Computed values

1. Ti6TaAl5 (space group No. 65): r2SCAN meta-GGA atomic volume 16.3 Å3/atom
2. uranium trisilicide (space group No. 221): rVV10 electronic density of states near the Fermi level (within about 0.2 eV) 0.814 states/eV per atom, ⟨vF⟩ 4.036 10⁵ m/s, GH 92.83 GPa, Young's modulus E in the Hill approximation 222.3 GPa, C11 223.9 GPa, C12 71.79 GPa
3. YCo2Mg3 (space group No. 191): r²SCAN+rVV10 electronic density of states near the Fermi level (within about 0.2 eV) 0.654 states/eV per atom, spin polarization ratio near the Fermi energy -13.63 %, largest local spin magnetic moment μ_spin 1.730 μ_B
4. MgIn2Se2Te2 (space group No. 5): SevenNet-0 (machine-learned potential) lowest optical-branch frequency at the BZ center (negative for an imaginary mode) 51.89 cm^-1
5. Mo3Sb (space group No. 223): r2SCAN meta-GGA atomic volume 16.5 Å3/atom
6. NbCo4B2 (space group Cmmm), spins ferromagnetic: BEEF-vdW electronic density of states near the Fermi level (within about 0.2 eV) 1.009 states/eV per atom, spin polarization ratio near the Fermi energy -15.10 %, largest local spin magnetic moment μ_spin 0.722 μ_B
7. IrCr2PO8 (space group No. 65): r2SCAN meta-GGA (remark: doubtful) ΔEf -1.88 eV atom⁻¹
8. thallium(I) telluride (space group No. 164), (0001) in-plane biaxial strain of +4.5%: r2SCAN meta-GGA (remark: doubtful: two programs disagree under PBEsol) E_strain 12.58 meV per atom
9. Ge2HgS2Te (space group No. 164), P = 1.5 GPa: optB86b-vdW electronic density of states near the Fermi level (within about 0.2 eV) 0.194 states/eV per atom
10. CaCrIrGe2 (space group I-4m2): HISS magnetic moment 0.62 μB per atom
11. RbK2Tl3I6 (space group No. 12): MS2 calculated smallest direct gap 3.373 eV
12. Sn2Hg3Se2Te3 (space group No. 12): PET-OMAD-S (machine-learned potential) ΔEf -0.20 eV atom⁻¹
13. C6H6Se4 (space group No. 4): rVV10 (remark: without LO-TO splitting) highest optical phonon frequency at Γ 3123 cm^-1
14. MnFe3 (space group No. 123): RPA@PBEsol (remark: doubtful: it includes the strain energy of another functional's geometry) E − E(Fm-3m ordering) -43.65 meV per atom
15. ZrTeS4 (space group No. 10): r²SCAN+D3(BJ) bulk modulus B0 35 GPa
16. YScOS2 (space group No. 129): MACE-MPA-0 (machine-learned potential) C44 28.12 GPa, Poisson's ratio (Voigt–Reuss–Hill average) 0.293, isotropic aggregate VP 6.104 km s⁻¹, transverse elastic wave velocity in the polycrystal 3.300 km s⁻¹, elastic-constant Debye temperature TD 409.8 K